Calculated properties

## melt-quenched amorphous InGaZnO₄ (quench rate 3 K/ps), O atom (of those within 4 Å) whose 1s level changes most at an O vacancy holding one H (charge +1)
LAK ΔSCF on r2SCAN geometries results
remark: not checked against measurements; a learned potential made the glass; some sites include a lasting rearrangement of the glass
1σ spread of the O 1s core-level binding-energy shift over 21 sites: 0.49 eV